According to DD-PBE0, an O vacancy in amorphous In-Ga oxide (In:Ga = 1:5) (180-atom sample no. 8, Fermi level at the conduction band minimum, against ½O2) (remark: a learned potential made the glass; not checked against measurements) has a formation plus migration energy for long-range diffusion, from the lowest-energy site, charge state +2 of 5.20 eV.

At the HSE level, the H_i defect in rhombohedral AlLaO3 (space group R-3c) (remark: this charge state isn't settled) shows a distance between H and its nearest neighbor O in the +1 charge state of 0.98 Å and a distance between H and its nearest neighbor La in the -1 charge state of 1.94 Å.

According to r2SCAN+rVV10, antipolar orthorhombic (Pbca) HfO2 where Mo fills 12.5% and charge-compensating vacancies fill 6.25% of the cation sites (relaxed lattice parameters and positions (zero stress), one Hf26Mo4O64 SQS, no configurational averaging) (remark: not checked against measurements) has a relative energy (polar Pca2_1 phase = 0) of 7.3 meV per formula unit.

At the r2SCAN+rVV10 level, the etch step (*Si)2(*SiF)Si• + C2F6(g) → (*Si)2(*SiF)SiF + CF3(CF2)(g) (the dangling bond taking F from C2F6) on Si(100)-(2×1) surface with every surface dimer terminated by one F per atom (simulation cell with a 1.18 nm² cross-section parallel to the surface) (remark: not checked against measurements) shows an E_ads of the reactant prior to reaction (more negative = stronger binding) of -0.34 eV, a reaction energy from the separated reactants to the separated products of -0.38 eV, a final-state energy before desorption, relative to the separated reactants of -0.70 eV and an E_des(product) of 0.32 eV.

At the r²SCAN level, Mg-Zr co-doped wurtzite GaN with 16.7% Mg and 16.7% Zr on the cation sites ((0001) film, εxx = εyy = -2%, single SQS cell (Ga32Mg8Zr8N48), single ferroelectric domain) (remark: the same calculation in r2SCAN+rVV10 missed its lab check) shows a piezoelectric modulus d33,f of a laterally clamped film along the surface normal of 3.97 pm/V.

At the optB88-vdW//rev-vdW-DF2 level, the reaction BCl3* → BCl2* + Cl* on Ir(111) (remark: the same calculation in rev-vdW-DF2 missed its lab check) shows an activation energy from the adsorbed reactant of 0.09 eV and a transition-state energy referenced to the vapor-phase reactant of -1.14 eV.

According to GGA-PBEsol, Mo self-diffusion along the coincidence interface of Mo(110) with N-terminated wurtzite AlN(000-1) (domain-matched at 6:5 surface unit cells, 19.5° twist, AlN carrying strains of 1.4% and -0.6%) (remark: the same calculation in r2SCAN missed its lab check; an idealized interface) has a vacancy migration barrier along [-111] (Mo vacancy) of 1.54 eV, a vacancy migration barrier along [1-12] (Mo vacancy) of 1.54 eV, an Em^SIA along [-111] for Mo of 0.46 eV and an Em^SIA along [1-12] for Mo of 0.84 eV.

According to PBEsol ΔSCF on r2SCAN+rVV10 geometries, a Hf atom (in C6H18HfN3; bonded to 3 N, and to O of the surface) of the adsorbed product of the step O-H* + Hf(NMe2)4 → O-Hf(NMe2)3* + HNMe2 on (110)-oriented GaAs whose outermost Ga atoms each carry one OH and whose outermost As atoms each carry one H (adsorbate coverage of 0.74 per nm²) (remark: not checked against measurements; the surface is metastable, as it has a lower form; the product may have lower forms; less sure for a transition metal in a compound) has a Hf 4f7/2 core-level shift referenced to Hf bound to 4 N in gaseous TDMAH of -0.33 eV.